DFT results

compound  symmetry  case  functional  E_vac − E_CBM [eV]
monoclinic Pb4S3Se(010) surface  P2_1/m  film 10.5 angstroms in thickness  PBEsol  3.9